First-principles data

| Compound | Space group | System | Functional | Remark | ω_max(Γ) [cm^-1] |
|---|---|---|---|---|---|
| MoCo4Al5 | P4/mmm | - | PBEsol | without LO-TO splitting | 416 |
| orthorhombic In5B2P5As2 | Imm2 | - | SevenNet-0+D3(BJ) (machine-learned potential) | without LO-TO splitting | 633 |
| cubic Ag3TlTiS4 | P-43m | - | PBEsol | without LO-TO splitting | 395 |
| rhombohedral ordered In0.5Al0.5S | R-3m | - | SevenNet-0 (machine-learned potential) | without LO-TO splitting | 361 |
| tetragonal Hf2MnIn | P4/mmm | - | PBEsol | without LO-TO splitting | 196 |
| BaIn3 | Pm-3m | - | PBEsol | without LO-TO splitting | 121 |
| C10H8Br2Cl2N2Pd | P-1 | at 0.5 GPa | HSE06+D3(BJ) | without LO-TO splitting | 3249 |
| BaPd3O4 | Cmmm | - | PET-OMat-S (machine-learned potential) | without LO-TO splitting | 535 |